First-principles data

| Formula | Case | Functional | Remark | Result |
|---|---|---|---|---|
| a free-standing (100) film of 6 cation layers cut from polar orthorhombic (Pca21) ZrO2 | polar axis c, 1×2 cell, bare, doped with 1 Ge for Zr per 51 Å² cell, dopants in the outermost cation layer | r2SCAN on r2SCAN+rVV10 geometries | not checked against measurements | dopant solution energy (source: rutile GeO2, sink: monoclinic ZrO2) -0.445 eV per Ge; Δ(E_vac,near − E_vac,far) on doping (faces near to and far from the dopants) -0.03 eV |
| vacuum-separated Hf0.5Zr0.5O2 (100) slab containing 6 cation planes and constructed from the non-centrosymmetric orthorhombic structure (space group Pca2_1) | polar axis c, Hf and Zr in alternate planes, 1×2 cell, bare, doped with 1 Ge for Hf per 51 Å² cell, dopants in the outermost cation layer at the face with the lower vacuum level before doping | LDA on r2SCAN+rVV10 geometries | not checked against measurements; the doped film is only metastable | dopant solution energy (source: rutile GeO2, sink: monoclinic HfO2) -0.388 eV per Ge; Δ(ΔE_vac) on doping (higher minus lower vacuum-level face of the undoped film) 0.07 eV |